{"compound": "zinc blende GaN with Ca on 4.17% of the cation sites and Sn on 4.17% of the cation sites", "system": "stress-free, one quasi-random Ga44Ca2Sn2N48 cell", "method": "r²SCAN+rVV10", "mean Bader charge on Ga atoms [e]": 1.65, "mean Bader charge on Sn atoms [e]": 2.01, "mean Bader charge on Ca atoms [e]": 1.43, "mean Bader charge on N atoms [e]": -1.65}
{"compound": "wurtzite GaN co-doped with Sr (25% of cation sites) and Si (25% of cation sites)", "system": "fully relaxed, single Ga₂₄Sr₁₂Si₁₂N₄₈ SQS", "method": "r²SCAN+rVV10", "mean Bader charge on Ga atoms [e]": 1.62, "mean Bader charge on Sr atoms [e]": 1.45, "mean Bader charge on Si atoms [e]": 3.09, "mean Bader charge on N atoms [e]": -1.95}
{"compound": "antipolar o-Hf₀.₅Zr₀.₅O₂ (Pbca) with 12.5% Ga cation substitution compensated by 3.12% vacancies on the O sublattice", "system": "Hf₁₄Zr₁₄Ga₄O₆₂ SQS supercell, one configuration, matched to the polar phase's (111) plane at 0% biaxial strain, own lowest-energy orientation", "method": "r²SCAN+rVV10", "mean Bader charge on Ga atoms [e]": 2.01, "mean Bader charge on Hf atoms [e]": 2.72, "mean Bader charge on Zr atoms [e]": 2.69, "mean Bader charge on O atoms [e]": -1.35}
{"compound": "wurtzite-structure GaN with 25% of its cation sites occupied by Cr", "system": "fully relaxed, single Ga₃₆Cr₁₂N₄₈ SQS", "method": "r²SCAN+rVV10", "mean Bader charge on Ga atoms [e]": 1.66, "mean Bader charge on Cr atoms [e]": 1.55, "mean Bader charge on N atoms [e]": -1.63}